DFT-PBEsol gives a Pb_Sb center (next to 1 Au, 2 Pd and 1 Sb) in Au1 Pd3 Sb8 in R-3 (1 in 16) a DOS near E_F (about ±0.4 eV) of 0.361 states/eV per atom.

DFT-PBEsol gives Mo4 Nb3 in R-3 a DOS near E_F (about ±0.4 eV) of 0.617 states/eV per atom.

HSEsol predicts that a P_S center (site 6 of 6) in S6 Se4 Sn4 Ta1 in P3m1 (1 in 18) has a DOS near E_F (about ±0.4 eV) of 0.250 states/eV per atom.

DFT (LDA) predicts that SnWMoSe3S3 in Cm has a DOS near E_F (about ±0.4 eV) of 0.243 states/eV per atom.

r2SCAN+rVV10 predicts that a neutral Pt vacancy (5-fold site) in Y2CrPt3Si4 in P-4m2 (30-atom cell) has a DOS near E_F (about ±0.4 eV) of 0.347 states/eV per atom, a spin polarisation in the vicinity of the Fermi level of -2.07 %, a total magnetic moment per cell of 8.206 Bohr magnetons and a maximum spin magnetic moment on a single atom of 2.860 Bohr magnetons.

DFT-HSE06 gives an As_Sn center in Au1 Ni1 Sb1 Sn1 in P3m1 (1 in 9) a DOS near E_F (about ±0.4 eV) of 0.317 states/eV per atom.

DFT-r2SCAN gives P substituting for C in W2C in Pbcn (12.5% P) a DOS near E_F (about ±0.4 eV) of 0.490 states/eV per atom.

DFT-r2SCAN predicts that a Pt_Co center in ThCr2Si2-type LaCo2Si2 in I4/mmm (1 in 10) has a DOS near E_F (about ±0.4 eV) of 0.710 states/eV per atom.